Simulation summary

*MoO(NH)(OH) → *MoO(H₂O)N on β-Mo₂N(001) (Mo/N termination) was studied in rev-vdW-DF2, where its N–H distance in the transition state, breaking bond equals 1.26 angstrom, its TS H···O distance (bond formation) equals 1.28 angstrom, its absolute value of the transition-state imaginary frequency, frozen slab equals 1240 cm^-1, its Bader charge on the adsorbate in the transition state (net) equals -1.07 e and its ΔZPE‡ (forward) equals -0.13 eV.
the surface reaction N₂H₄(ads) → NH₂NH(ads) + H(ads) on Ru(0001) precovered with 1.3 ethylcyclopentadienyl groups per nm² (simulation cell of 1.59 nm² in the surface plane) was studied in rev-vdW-DF2, where its N–H distance in the transition state, breaking bond equals 1.51 angstrom, its absolute value of the transition-state imaginary frequency, frozen slab equals 1202 cm^-1, its Bader charge on the adsorbate in the transition state (net) equals -0.20 e and its ΔZPE‡ (forward) equals -0.26 eV.
the reaction Ti(N(CH3)2)2(NH)* → Ti(N(CH3)2)2N* + H* on N/Ti-terminated TiN(100) was studied in rev-vdW-DF2, where its N–H distance in the transition state, breaking bond equals 1.37 angstrom, its absolute value of the transition-state imaginary frequency, frozen slab equals 1422 cm^-1, its Bader charge on the adsorbate in the transition state (net) equals -0.33 e and its ΔZPE‡ (forward) equals -0.08 eV.
Within rev-vdW-DF2, the dissociation of CH₃NH₂* into CH₃NH* and H* on Si-terminated hexagonal MoSi₂(10-11) is found to have a N–H distance in the transition state, breaking bond of 1.59 angstrom, an absolute value of the transition-state imaginary frequency, frozen slab of 1093 cm^-1, a Bader charge on the adsorbate in the transition state (net) of -0.69 e and a ΔZPE‡ (forward) of -0.22 eV.